Computed values

- CuLa<sub>2</sub>Ru<sub>2</sub> [C2/c]: r2SCAN formation energy per atom -0.13 eV atom⁻¹
- ordered YIn<sub>0.8</sub>Ga<sub>0.2</sub> [P4/mmm]: r2SCAN cell volume per atom 25.7 Å³/atom
- InPt<sub>4</sub>Rh [C2/m]: r2SCAN Rh 4d PDOS at E<sub>F</sub> (states/eV/Rh atom) 1.84, Pt 5d PDOS at E<sub>F</sub> (states/eV/Pt atom) 0.99, In 5s PDOS at E<sub>F</sub> (states/eV/In atom) 0.099, In 5p PDOS at E<sub>F</sub> (states/eV/In atom) 0.13
- CsGdSe<sub>2</sub>TeZn [Cmcm]: r²SCAN+rVV10 shifted to the HSE06 gap refractive index at 589 nm for light polarized along a 2.55, refractive index at 589 nm for light polarized along b 2.36, c-axis refractive index at 589 nm 2.56